Calculated properties

With WC, we obtain for TaZrSi2 (R-3m) (+2% biaxial strain in the (0001) plane) (remark: doubtful) a Fermi-surface average of vF of 5.399 10⁵ m/s.